Relaxed structures from a DFT study of the aqueous oxidation of the Si-Si bond of SiH(OH)-Si on an edge of a ten-atom cage cut from silicon and capped with H, as on a (100) face (a cluster model of silicon) by peracetic acid with HF; 3 further explicit waters, its parts already together, multistep oxidation

They can include metastable forms and fragments. Learned potentials proposed many of the starting structures.

The reactants' complex (2 C, 1 F, 27 H, 7 O and 10 Si atoms, singlet), relaxed in B3LYP-D4 in a continuum of water:
47
pbc="F F F"
O 1.059 -0.337 2.16
Si 0.493 1.213 1.883
Si 1.754 2.359 0.266
Si 0.97 4.573 0.158
Si -1.292 4.593 -0.47
Si -1.543 3.537 -2.553
Si -0.781 1.317 -2.425
Si 1.498 1.414 -1.868
Si -2.102 0.225 -0.822
Si -1.78 1.211 1.281
Si -2.53 3.434 1.152
O 1.963 -2.054 0.238
O 0.934 -2.125 -0.749
C 1.355 -2.691 -1.914
C 0.264 -2.624 -2.938
O 2.462 -3.155 -2.064
F 1.252 -3.853 4.018
O 1.607 -4.376 1.384
O -1.102 -3.659 1.043
O -0.416 -2.31 3.303
H 1.379 -0.888 1.405
H 0.63 1.905 3.193
H 3.195 2.357 0.655
H 1.78 5.331 -0.835
H 1.13 5.237 1.482
H -1.772 6.003 -0.558
H -2.978 3.56 -2.953
H -0.769 4.28 -3.586
H -0.949 0.662 -3.755
H 2.173 2.301 -2.858
H 2.152 0.084 -1.945
H -3.531 0.383 -1.217
H -1.813 -1.231 -0.773
H -2.57 0.474 2.31
H -3.976 3.451 0.795
H -2.378 4.105 2.473
H 1.888 -2.954 0.7
H 0.453 -1.74 -3.569
H -0.724 -2.52 -2.475
H 0.31 -3.521 -3.569
H 0.504 -3.156 3.737
H 1.625 -4.323 2.367
H 2.186 -5.111 1.131
H -1.089 -3.032 0.302
H -0.215 -4.077 1.015
H -0.788 -2.746 2.49
H 0.084 -1.527 2.956

The products' complex (2 C, 1 F, 27 H, 7 O and 10 Si atoms, singlet), relaxed in B3LYP-D4 in a continuum of water:
47
pbc="F F F"
O -1.963 -0.139 -1.911
Si -1.57 -0.7 -0.409
Si -0.721 -2.874 -0.61
Si -0.39 -3.739 1.55
Si 1.443 -2.766 2.649
Si 3.363 -3.086 1.336
Si 3.084 -2.037 -0.746
Si 1.26 -3.004 -1.861
Si 2.787 0.262 -0.388
Si 0.952 0.715 1.011
Si 1.15 -0.467 3.033
O -0.474 0.303 0.283
O -1.6 3.636 0.723
C -2.379 2.872 1.301
C -2.316 2.621 2.777
O -3.319 2.189 0.685
F -3.289 2.071 -1.867
O 0.628 2.952 -2.814
O 0.034 0.492 -3.704
O -1.574 3.802 -1.868
H -0.663 0.183 -3.077
H -2.781 -0.685 0.447
H -1.768 -3.699 -1.282
H -0.148 -5.206 1.454
H -1.629 -3.537 2.354
H 1.621 -3.456 3.96
H 4.553 -2.517 2.028
H 3.601 -4.543 1.139
H 4.306 -2.244 -1.578
H 1.067 -2.349 -3.185
H 1.567 -4.44 -2.111
H 4.001 0.789 0.299
H 2.647 0.979 -1.686
H 0.903 2.176 1.284
H 2.338 0.045 3.772
H -0.057 -0.235 3.875
H 0.478 2.019 -3.134
H -1.691 3.374 3.271
H -1.874 1.623 2.933
H -3.327 2.606 3.209
H -2.512 0.699 -1.951
H -0.672 3.452 -2.237
H 1.304 2.88 -2.122
H -3.305 2.25 -0.326
H 0.743 -0.165 -3.639
H -1.509 3.828 -0.858
H -2.3 3.068 -2.007

The products' complex (2 C, 1 F, 27 H, 7 O and 10 Si atoms, singlet), relaxed in B3LYP-D4 in a continuum of water:
47
pbc="F F F"
O 1.944 -0.22 1.201
Si 0.008 -0.875 0.893
Si 0.746 -1.941 -1.063
Si -0.987 -2.018 -2.642
Si -1.588 0.14 -3.346
Si 0.298 1.124 -4.344
Si 2.043 1.289 -2.78
Si 2.585 -0.88 -2.061
Si 1.347 2.749 -1.077
Si -0.656 2.053 -0.057
Si -2.331 1.57 -1.638
O -0.359 0.73 0.872
O -1.69 -1.437 0.612
C -2.731 -1.177 1.363
C -4.016 -1.775 0.862
O -2.673 -0.492 2.39
F -0.607 -0.485 5.904
O 1.603 1.669 3.12
O 3.675 -2.219 1.626
O -0.967 0.956 3.977
H 1.949 0.457 1.925
H 0.123 -1.497 2.225
H 1.133 -3.34 -0.71
H -0.508 -2.741 -3.857
H -2.171 -2.756 -2.126
H -2.672 0.025 -4.367
H -0.05 2.48 -4.857
H 0.739 0.3 -5.505
H 3.24 1.88 -3.451
H 2.971 -1.648 -3.28
H 3.769 -0.861 -1.16
H 1.119 4.084 -1.701
H 2.408 2.906 -0.043
H -1.141 3.125 0.856
H -3.526 1.003 -0.953
H -2.74 2.853 -2.28
H 1.647 2.553 2.719
H -4.841 -1.575 1.555
H -3.888 -2.86 0.723
H -4.245 -1.345 -0.126
H 2.613 -0.92 1.429
H -1.466 0.462 3.283
H 2.206 1.708 3.879
H 4.31 -2.205 0.892
H 4.222 -2.166 2.426
H -0.097 1.211 3.594
H -0.751 0.102 5.097

An intermediate (2 C, 1 F, 27 H, 7 O and 10 Si atoms, singlet), relaxed in B3LYP-D4 in a continuum of water:
47
pbc="F F F"
O -1.817 -1.752 -0.369
Si -0.38 -0.318 -0.848
Si -1.473 1.158 0.636
Si -2.379 -0.05 2.431
Si -0.694 -1.312 3.473
Si 0.921 0.183 4.295
Si 1.857 1.408 2.522
Si 0.124 2.635 1.516
Si 2.885 -0.12 1.065
Si 1.286 -1.602 0.197
Si 0.374 -2.795 1.999
O 0.67 1.114 -1.335
O 1.656 0.674 -2.302
C 2.609 1.604 -2.52
C 3.651 1.07 -3.46
O 2.608 2.7 -2.001
F -3.053 1.412 -3.143
O -3.98 -0.627 -1.48
O -0.996 2.681 -2.849
O -1.153 -4.114 -1.429
H -2.68 -1.434 -0.754
H -0.774 -0.605 -2.245
H -2.546 1.931 -0.05
H -3.511 -0.914 2.001
H -2.914 0.912 3.438
H -1.279 -2.076 4.615
H 1.989 -0.574 5.008
H 0.294 1.112 5.278
H 2.885 2.345 3.067
H -0.507 3.47 2.579
H 0.649 3.563 0.48
H 3.617 0.591 -0.016
H 3.898 -0.885 1.849
H 1.938 -2.547 -0.756
H -0.569 -3.849 1.536
H 1.468 -3.48 2.748
H -1.142 -4.798 -0.741
H 4.538 0.81 -2.861
H 3.306 0.178 -3.996
H 3.931 1.862 -4.168
H -3.664 0.11 -2.044
H -1.166 3.51 -2.373
H -4.546 -0.207 -0.814
H -0.341 2.186 -2.294
H -1.633 -2.643 -0.777
H -1.762 -4.451 -2.105
H -2.198 1.936 -2.997

An intermediate (2 C, 1 F, 27 H, 7 O and 10 Si atoms, singlet), relaxed in B3LYP-D4 in a continuum of water:
47
pbc="F F F"
O -2.825 0.341 -0.836
Si -1.539 -0.342 0.115
Si -0.766 -2.487 -0.458
Si -0.934 -3.825 1.463
Si 0.374 -2.902 3.182
Si 2.612 -2.866 2.472
Si 2.82 -1.535 0.547
Si 1.48 -2.487 -1.13
Si 2.174 0.647 1.127
Si -0.091 0.643 1.729
Si -0.298 -0.7 3.646
O -0.311 0.558 -1.106
O -0.587 0.219 -2.504
C 0.4 0.597 -3.338
C 0.107 0.143 -4.738
O 1.388 1.203 -2.977
F -4.404 1.857 0.171
O -0.692 3.115 -1.195
O 1.531 4.348 -0.76
O -2.454 3.756 0.545
H -2.579 0.699 -1.706
H -2.584 -0.747 1.155
H -1.606 -3.102 -1.532
H -0.457 -5.211 1.192
H -2.352 -3.926 1.91
H 0.258 -3.736 4.415
H 3.477 -2.325 3.56
H 3.071 -4.255 2.185
H 4.249 -1.54 0.111
H 1.673 -1.77 -2.42
H 1.953 -3.886 -1.344
H 3.03 1.077 2.272
H 2.454 1.587 0.007
H -0.516 2.028 2.099
H 0.555 -0.166 4.747
H -1.704 -0.697 4.141
H -0.518 2.11 -1.129
H -0.943 -0.144 -4.868
H 0.748 -0.729 -4.947
H 0.378 0.947 -5.437
H -3.765 1.187 -0.26
H -1.394 3.371 -0.483
H 0.181 3.606 -0.994
H 2.213 3.688 -0.546
H 1.493 4.926 0.019
H -2.088 3.594 1.43
H -3.211 3.135 0.467
